Q: What does r2SCAN-D4//ωB97X-D3(BJ) give for the gas-phase dissociative electron attachment e⁻ + SiH(NMe2)2 → SiH(NMe2)⁻ + NMe2 (remark: not checked against measurements)?
A: The thermodynamic threshold energy at 0 K is 1.96 eV.

Q: What does B2GP-PLYP-D3(BJ)//ωB97X-D3(BJ) give for the gas-phase dissociative electron attachment e⁻ + GaMe2(CH2Ph) → GaMe2 + CH2Ph⁻ (remark: not checked against measurements)?
A: The thermodynamic threshold energy at 0 K is 1.93 eV.

Task: estimate the r2SCAN-D4//ωB97X-D3(BJ) result for the electron-induced loss of a singly charged chlorine cation from gas-phase FeCl(CO)3 leaving neutral Fe(CO)3 and 2 free electrons (remark: not checked against measurements; a ground state's spin is unsure).
Answer: thermodynamic threshold energy at 0 K 16.48 eV

Q: What does ωB97M-V//ωB97X-D3(BJ) give for the gas-phase dissociative ionization e⁻ + NbCl5(AsH3) → NbCl5 + AsH3⁺ + 2 e⁻ (remark: not checked against measurements)?
A: The thermodynamic threshold energy at 0 K is 10.13 eV.

Q: What does r2SCAN-D4//ωB97X-D3(BJ) give for the gas-phase dissociative electron attachment e⁻ + Se(tBu)Cl → SeCl + tBu⁻ (remark: not checked against measurements)?
A: The thermodynamic threshold energy at 0 K is 2.51 eV.

Task: estimate the ωB97M-V//ωB97X-D3(BJ) result for dissociative electron capture by gaseous MoHCl4 to give MoHCl3 + Cl⁻ (remark: not checked against measurements).
Answer: thermodynamic threshold energy at 0 K -1.40 eV

Q: What does r2SCAN-D4//ωB97X-D3(BJ) give for the gas-phase DEA pathway of RhBr(CO) with RhBr⁻ as the ionic fragment and CO as the neutral fragment (remark: not checked against measurements)?
A: The thermodynamic threshold energy at 0 K is 0.61 eV.

Q: What does r2SCAN-D4//ωB97X-D3(BJ) give for SiHClI⁻ formation by electron attachment to gas-phase SiHFClI with loss of a neutral fluorine atom (remark: not checked against measurements)?
A: The thermodynamic threshold energy at 0 K is 3.92 eV.

Q: What does CCSD(T)//ωB97X-D3(BJ) give for the gas-phase dissociative electron attachment e⁻ + AlH2I → AlHI + H⁻ (remark: not checked against measurements)?
A: The thermodynamic threshold energy at 0 K is 2.78 eV.

Q: What does B2GP-PLYP-D3(BJ)//ωB97X-D3(BJ) give for the polar dissociation of an isolated IrH2F2 molecule to IrH2F⁺ and F⁻ by electron impact (remark: not checked against measurements)?
A: The thermodynamic threshold energy at 0 K is 10.26 eV.

Task: estimate the PBE0-D3(BJ)//ωB97X-D3(BJ) result for the gas-phase ion-pair formation e⁻ + SnH2(PMe3) → SnH2⁻ + PMe3⁺ + e⁻ (remark: not checked against measurements).
Answer: thermodynamic threshold energy at 0 K 7.65 eV

Q: What does PBE0-D3(BJ)//ωB97X-D3(BJ) give for the reaction InCl2(OH)(g) + e⁻ → InCl2(g) + OH⁻(g) (remark: not checked against measurements)?
A: The thermodynamic threshold energy at 0 K is 1.73 eV.